First-principles data

Q: What does PBEsol give for trigonal TaSi3C4 (P3m1) (remark: doubtful: it includes the strain energy of another functional's geometry)?
A: The formation energy is -0.12 eV per atom.

Q: What does rev-vdW-DF2 give for CoSbO3 (P4mm)?
A: The formation energy is -1.18 eV per atom.

Task: estimate the PBE result for orthorhombic AlIn3AsSb3 (Pmm2).
Answer: formation energy -0.15 eV per atom

Task: estimate the PBE result for monoclinic ordered Sc0.75In0.25N (C2/m) (C2/m chemical order, 46% hetero-pairs).
Answer: formation energy -1.34 eV per atom

Q: What does PET-OMat-S (machine-learned potential) give for orthorhombic GaYSb2 (C222_1)?
A: The formation energy is -0.59 eV per atom.

Task: estimate the rSCAN result for rhombohedral Ba2C (R-3m) (remark: doubtful: it includes the strain energy of another functional's geometry).
Answer: formation energy 0.47 eV per atom

Task: estimate the optB88-vdW result for tetragonal HfSnPb2O6 (P4/mmm) (remark: doubtful: it includes the strain energy of another functional's geometry).
Answer: formation energy -2.27 eV per atom

Task: estimate the rev-vdW-DF2 result for TaNbCN (P-6) (remark: doubtful: it includes the strain energy of another functional's geometry).
Answer: formation energy -0.80 eV per atom

Task: estimate the rev-vdW-DF2 result for NbMoTe4 (P-6m2).
Answer: formation energy -0.34 eV per atom

Q: What does PBEsol give for Cd4Se3Te (P3m1)?
A: The formation energy is -0.51 eV per atom.

Task: estimate the SevenNet-l3i5+D3(BJ) (machine-learned potential) result for Ge3TiO8 (C2/m).
Answer: formation energy -2.03 eV per atom

Q: What does PET-OMat-S (machine-learned potential) give for orthorhombic Bi3TiHfCu (Pmm2)?
A: The formation energy is 0.00 eV per atom.